According to transition-state theory on ωB97M-V//r2SCAN+rVV10, the reaction [C2H4S2]H* + Ru(EtCp)2 → [C2H4S2]Ru(EtCp)* + EtCpH (Ru(EtCp)2 = bis(ethylcyclopentadienyl)ruthenium) at a full inhibitor layer of 1,2-ethanedithiol (bound by ethanedithiol + NH2* → C2H5S2* + NH3; 3.4 per nm²), less one molecule per cell, on a-Si3N4 with 4.3 NH2/nm² and 4.3 NH/nm² (1.16 nm² supercell, gas pressure 10 Pa) (remark: not checked against measurements; a lower path may exist; its edge-sharing tetrahedra may be unusually reactive; one patch of a glass that a learned potential made; the reference layer relaxed to a lower form; the slab has a lower form; with estimated vibrations) has a Arrhenius activation energy of the reaction from the adsorbed state (250 °C) of 2.13 eV, a log10 of the rate constant of the reaction from the adsorbed state in s⁻¹ (250 °C) of -6.7, a log10 of the reverse rate constant in s⁻¹ (250 °C) of 1.8 and a log10 of the forward rate per site in s⁻¹, ignoring the reverse reaction (250 °C) of -12.6.
According to transition-state theory on r2SCAN+rVV10, the reaction Si(NCO)4 → Si(NCO)3* + NCO* at a full inhibitor layer of (dimethylamino)trimethylsilane (bound by SiMe3(NMe2) → SiC5H14N* + ½ H2; 1.9 per nm²), less one molecule per cell, on bare Ru(0001) (1.57 nm² cell, gas at 10 Pa) (remark: not checked against measurements; an unconfirmed saddle; with estimated vibrations) has a Arrhenius activation energy of the reaction from the adsorbed state (250 °C) of 1.56 eV, a log10 of the prefactor of the reaction from the adsorbed state in s⁻¹ (250 °C) of 13.1, a log10 of the rate constant of the reaction from the adsorbed state in s⁻¹ (250 °C) of -2.0, a log10 of the reverse rate constant in s⁻¹ (250 °C) of 7.2 and a log10 of the forward rate per site in s⁻¹, ignoring the reverse reaction (250 °C) of -2.0.
According to transition-state theory on HSE06-D3(BJ)//r2SCAN+rVV10, the reaction O-H* + TiI4 → O-TiI3* + HI at a full inhibitor layer of (dimethylamino)trimethylsilane (bound by SiMe3(NMe2) + H* → SiC3H9* + C2H7N; 0.7 per nm²) on methylated a-SiO2 (SiOCH model) with 2.8 Si-CH3 and 1.4 OH per nm² (1.45 nm² supercell, gas pressure 10 Pa) (remark: not checked against measurements; one patch of a glass that a learned potential made; the slab may have a lower form; with estimated vibrations) has a Arrhenius activation energy of the reaction from the adsorbed state (400 °C) of 1.00 eV, a log10 of the rate constant of the reaction from the adsorbed state in s⁻¹ (400 °C) of 5.8, a log10 of the reverse rate constant in s⁻¹ (400 °C) of 8.4, a Arrhenius activation energy of desorption of the gaseous product (400 °C) of 0.43 eV, a log10 of the rate constant of desorption of the gaseous product in s⁻¹ (400 °C) of 10.9 and a log10 of the reaction probability per collision (400 °C) of -5.5.
According to transition-state theory on optB88-vdW//r2SCAN+rVV10, the reaction F* + MoO2Cl2 → MoO2FCl2* (bound by one of its O in the place of that F) on TiN(111) with F adsorbed at full coverage in the would-be N positions of the next layer (0.93 nm² supercell, gas pressure 10 Pa) (remark: r2SCAN+rVV10 missed its lab check on sticking probabilities; a higher saddle may lie on the way; includes a rearrangement of the surface; the saddle may be that of another motion) has a Arrhenius activation energy of the reaction from the adsorbed state (250 °C) of 0.02 eV, a log10 of the rate constant of the reaction from the adsorbed state in s⁻¹ (250 °C) of 12.8 and a log10 of the forward rate per site in s⁻¹, ignoring the reverse reaction (250 °C) of 1.2.
At the transition-state theory on optB88-vdW//r2SCAN+rVV10 level, the reaction Mo(CO)6 → Mo(CO)5* + CO at a full inhibitor layer of trimethoxy(phenyl)silane (bound by SiPh(OMe)3 + H* → SiC8H11O2* + CH4O; 1.8 per nm²), less one molecule per cell, on amorphous Al2O3 with 7.2 OH per nm² (1.11 nm² cell, gas at 10 Pa) (remark: not checked against measurements; one patch of a glass that a learned potential made; the slab has a lower form; with estimated vibrations) shows a Arrhenius activation energy of the reaction from the adsorbed state (250 °C) of 1.23 eV, a log10 of the rate constant of the reaction from the adsorbed state in s⁻¹ (250 °C) of 1.3, a log10 of the reverse rate constant in s⁻¹ (250 °C) of 7.9 and a log10 of the reaction probability per collision (250 °C) of -6.9.
According to transition-state theory on ωB97M-V//r2SCAN+rVV10, the reaction O-H* + Mo(NtBu)2(NMe2)2 → O-Mo(NtBu)2(NMe2)* + HNMe2 (Mo(NtBu)2(NMe2)2 = bis(tert-butylimido)bis(dimethylamido)molybdenum) on amorphous HfO2 with 6.7 OH per nm² (2.39 nm² cell, gas at 10 Pa) (remark: r2SCAN+rVV10 missed its lab check on sticking probabilities; one patch of a glass that a learned potential made) has a Arrhenius activation energy of the reaction from the adsorbed state (250 °C) of 0.30 eV, a log10 of the rate constant of the reaction from the adsorbed state in s⁻¹ (250 °C) of 10.4, a log10 of the reverse rate constant in s⁻¹ (250 °C) of 5.2 and a log10 of the reaction probability per collision (250 °C) of 0.0.
At the transition-state theory on rev-vdW-DF2//r2SCAN+rVV10 level, the reaction Ru(acac)2(CO)2 → Ru(acac)(CO)2* + acac* (Ru(acac)2(CO)2 = bis(acetylacetonato)dicarbonylruthenium) on amorphous TiO2 with 4.1×10¹⁴ OH/cm² (1.46 nm² supercell, gas pressure 10 Pa) (remark: this method missed its lab check on sticking probabilities; a lower, reacted state exists; one patch of a glass that a learned potential made; the saddle may be that of another motion) shows a Arrhenius activation energy of the reaction from the adsorbed state (250 °C) of 0.74 eV, a log10 of the rate constant of the reaction from the adsorbed state in s⁻¹ (250 °C) of 6.1, a log10 of the reverse rate constant in s⁻¹ (250 °C) of 10.7 and a log10 of the forward rate per site in s⁻¹, ignoring the reverse reaction (250 °C) of -1.1.
At the transition-state theory on optB88-vdW//r2SCAN+rVV10 level, the reaction [C6H5N]H* + Hf(NMe2)4 → [C6H5N]Hf(NMe2)3* + HNMe2 (Hf(NMe2)4 = tetrakis(dimethylamido)hafnium) at a full inhibitor layer of aniline (bound by aniline → C6H6N* + ½ H2; 2.7 per nm²) on pristine W(110) (1.48 nm² supercell, gas pressure 10 Pa) (remark: not checked against measurements; with estimated vibrations) shows a Arrhenius activation energy of the reaction from the adsorbed state (250 °C) of 0.91 eV, a log10 of the rate constant of the reaction from the adsorbed state in s⁻¹ (250 °C) of -0.2, a log10 of the reverse rate constant in s⁻¹ (250 °C) of 3.7 and a log10 of the reaction probability per collision (250 °C) of -9.7.
At the transition-state theory on optB88-vdW//r2SCAN+rVV10 level, the reaction [C3H4F3S]* + HfCl4 → Cl* + [C3H4F3S]HfCl3 at a full inhibitor layer of CF3C2H4SH (bound by CF3C2H4SH → C3H4SF3* + ½ H2; 6.1 per nm²), less one molecule per cell, on pristine Cu(111) (1.48 nm² supercell, gas pressure 10 Pa) (remark: not checked against measurements; from a constrained structure, not a true saddle; the reference layer relaxed to a lower form; with estimated vibrations) shows a Arrhenius activation energy of the reaction from the adsorbed state (250 °C) of 2.22 eV, a log10 of the rate constant of the reaction from the adsorbed state in s⁻¹ (250 °C) of -8.6 and a log10 of the reaction probability per collision (250 °C) of -20.7.
At the transition-state theory on ωB97M-V//r2SCAN+rVV10 level, the reaction N-H* + HfCp(NMe2)3 → N-Hf(C5H5)(NMe2)2* + HNMe2 (HfCp(NMe2)3 = (cyclopentadienyl)tris(dimethylamido)hafnium) on dimerized Si(100)-(2×1) slab bearing one NH2 per dimer along one side of the row and one H per dimer along the other (1.18 nm² supercell, gas pressure 10 Pa) (remark: r2SCAN+rVV10 missed its lab check on sticking probabilities) shows a Arrhenius activation energy of the reaction from the adsorbed state (250 °C) of 0.51 eV, a log10 of the rate constant of the reaction from the adsorbed state in s⁻¹ (250 °C) of 5.5, a log10 of the reverse rate constant in s⁻¹ (250 °C) of 6.9 and a log10 of the reaction probability per collision (250 °C) of -6.5.
At the transition-state theory on HSE06-D3(BJ)//r2SCAN+rVV10 level, the reaction Ru(PhEt)(Et-chd) → Ru(PhEt)* + Et-chd (Ru(PhEt)(Et-chd) = (1-ethyl-1,4-cyclohexadiene)(ethylbenzene)ruthenium) on wurtzite CoO(0001) with 5.7 bridging OH per nm² (a model of native cobalt oxide) (1.40 nm² supercell, gas pressure 10 Pa) (remark: r2SCAN+rVV10 missed its lab check on sticking probabilities; a lower path may exist; crowded by its periodic images) shows a Arrhenius activation energy of the reaction from the adsorbed state (250 °C) of 1.47 eV and a log10 of the rate constant of the reaction from the adsorbed state in s⁻¹ (250 °C) of -0.4.
According to transition-state theory on optB88-vdW//r2SCAN+rVV10, the reaction [C2H5O]* + Ru(tmm)(CO)3 → [C2H5O]Ru(tmm)(CO)2* + CO (Ru(tmm)(CO)3 = tricarbonyl(trimethylenemethane)ruthenium) at a full inhibitor layer of ethanol (bound by EtOH → C2H5O* + ½ H2; 5.9 per nm²), less one molecule per cell, on pristine Mo(110) (1.54 nm² supercell, gas pressure 10 Pa) (remark: not checked against measurements; a lower path may exist; from a constrained structure, not a true saddle; the reference layer relaxed to a lower form; the top may be a constrained point on the way into the layer; with estimated vibrations) has a Arrhenius activation energy of the reaction from the adsorbed state (250 °C) of 0.96 eV, a log10 of the rate constant of the reaction from the adsorbed state in s⁻¹ (250 °C) of 4.2 and a log10 of the reaction probability per collision (250 °C) of -10.2.
At the transition-state theory on rev-vdW-DF2//r2SCAN+rVV10 level, the reaction Ru(dmbd)(CO)3 → Ru(dmbd)(CO)2* + CO* (Ru(dmbd)(CO)3 = tricarbonyl(2,3-dimethylbutadiene)ruthenium) on bare NiSi(010) surface, indexed in Pnma with b as the shortest axis (1.13 nm² supercell, gas pressure 10 Pa) (remark: this method missed its lab check on sticking probabilities; a lower, reacted state exists; includes a rearrangement of the surface; the slab has a lower form) shows a Arrhenius activation energy of the reaction from the adsorbed state (250 °C) of 0.43 eV, a log10 of the rate constant of the reaction from the adsorbed state in s⁻¹ (250 °C) of 11.2 and a log10 of the forward rate per site in s⁻¹, ignoring the reverse reaction (250 °C) of 4.1.
At the transition-state theory on r2SCAN+rVV10 level, the reaction Ru(cymene)(chd) → C16H21Ru* + H* (by C-H scission, and then H2O leaves to the gas, taking the surface's OH with it; Ru(cymene)(chd) = (1,3-cyclohexadiene)(p-cymene)ruthenium) on OH-covered Cu2O(100) (5.6 bridging OH per nm²), a model for native Cu oxide (1.43 nm² supercell, gas pressure 10 Pa) (remark: this method missed its lab check on sticking probabilities; a lower path may exist; crowded by its periodic images) shows a Arrhenius activation energy of the reaction from the adsorbed state (250 °C) of 1.41 eV, a log10 of the prefactor of the reaction from the adsorbed state in s⁻¹ (250 °C) of 12.5 and a log10 of the rate constant of the reaction from the adsorbed state in s⁻¹ (250 °C) of -1.1.
At the transition-state theory on r2SCAN+rVV10 level, the reaction Hf(NMe2)4 → C8H23HfN4* + H* (by C-H scission, on the surface's metal atoms; Hf(NMe2)4 = tetrakis(dimethylamido)hafnium) at a full inhibitor layer of aniline (bound by aniline → C6H6N* + ½ H2; 3.9 per nm²) on distorted cubic TaN(100), bare (1.54 nm² supercell, gas pressure 10 Pa) (remark: not checked against measurements; from a constrained structure, not a true saddle; its electronic state is in doubt; the ideal slab's distortion is peculiar to this cell; with estimated vibrations) shows a Arrhenius activation energy of the reaction from the adsorbed state (250 °C) of 2.48 eV, a log10 of the prefactor of the reaction from the adsorbed state in s⁻¹ (250 °C) of 6.6, a log10 of the rate constant of the reaction from the adsorbed state in s⁻¹ (250 °C) of -17.3 and a log10 of the reaction probability per collision (250 °C) of -29.6.
At the transition-state theory on rev-vdW-DF2//r2SCAN+rVV10 level, the reaction [C6H5N]H* + HfCl4 → [C6H5N]HfCl3* + HCl at a full inhibitor layer of aniline (bound by aniline → C6H6N* + ½ H2; 2.4 per nm²) on pristine Ta(110) (1.23 nm² supercell, gas pressure 10 Pa) (remark: not checked against measurements; with estimated vibrations) shows a Arrhenius activation energy of the reaction from the adsorbed state (250 °C) of 1.26 eV, a log10 of the rate constant of the reaction from the adsorbed state in s⁻¹ (250 °C) of 1.0 and a log10 of the reaction probability per collision (250 °C) of -10.0.